DFT results

Q: What does r2SCAN+rVV10 give for MgGa2Se4 [R-3m] (at 600 K)?
A: The median speed (heat carriers along the worst direction) is 1.6 km/s and the median lifetime (heat carriers along the worst direction) is 53 ps.

Q: What does DFT-r2SCAN give for BaGa2B2O7 [Cmcm, No. 63]?
A: The mean phonon frequency (Ba) is 100 cm-1, the mean phonon frequency (Ga) is 250 cm-1, the mean phonon frequency (B) is 901 cm-1 and the mean phonon frequency (O) is 502 cm-1.

Q: What does DFT-r2SCAN give for Cu2ScAlO4 [P-3m1]?
A: The vibrational free energy (50 K) is 68 meV/atom, the vibrational free energy (100 K) is 66 meV/atom, the vibrational free energy (200 K) is 56 meV/atom, the vibrational free energy (298 K) is 40 meV/atom, the vibrational free energy (600 K) is -47 meV/atom and the vibrational free energy (1000 K) is -217 meV/atom.

Q: What does DFT-r2SCAN give for Rb2SrCr2O8 [R-3m, No. 166]?
A: The calculated band gap is 3.21 eV.

Q: What does DFT-r2SCAN give for ScSnF7 [P2_1, No. 4] (remark: signs depend on the cell's orientation)?
A: The second-harmonic coefficient (d22) is -0.07 pm/V, the second-harmonic coefficient (d16) is -0.06 pm/V, the second-harmonic coefficient (d14) is -0.05 pm/V and the second-harmonic coefficient (d23) is -0.04 pm/V.

Task: estimate the DFT-r2SCAN result for Mn7Pd9 [I4/mmm] (at 600 K).
Answer: frequency below which heat is carried (50%) 67 cm-1 and frequency below which heat is carried (90%) 136 cm-1

Q: What does DFT-r2SCAN give for Ba2NF [R-3m, No. 166]?
A: The mean phonon frequency (Ba) is 90 cm-1, the mean phonon frequency (N) is 247 cm-1 and the mean phonon frequency (F) is 138 cm-1.

Task: estimate the DFT-r2SCAN result for cation-ordered wurtzite Zn3WN4.
Answer: mean on site force constant (Zn) 141 N/m, mean on site force constant (W) 772 N/m and mean on site force constant (N) 282 N/m